[GGA-PBEsol] Al1 In1 N5 Sc1 Y2 [Imm2]: formation energy = -1.26 eV per atom